Within optB88-vdW//rev-vdW-DF2, cyclo[C(CHC)CCHCHCH](ads) + O(ads) → cyclo[C(CHC)CCCHCH](ads) + OH(ads) on Ru(0001) (remark: the same calculation in rev-vdW-DF2 missed its lab check) is found to have an activation barrier from reactants adsorbed at infinite separation of 1.73 eV.

Within r2SCAN+rVV10//rev-vdW-DF2, the reaction Mo(acac)3* + O* → Mo(acac)2* + CH3C(O)2CHC(CH3)O* on Mo(110) (acac: acetylacetonate) (remark: the same calculation in rev-vdW-DF2 missed its lab check; a much lower path may exist; only an estimate, as no saddle converged) is found to have an activation barrier from reactants adsorbed at infinite separation of 2.27 eV.

Within rev-vdW-DF2, the reaction cyclo[C(CCHO)CCHCHCH]* + O* → cyclo[C(CCO)CCHCHCH]* + OH* on Rh(211) (remark: this method missed its lab check) is found to have an activation barrier from reactants adsorbed at infinite separation of 1.32 eV.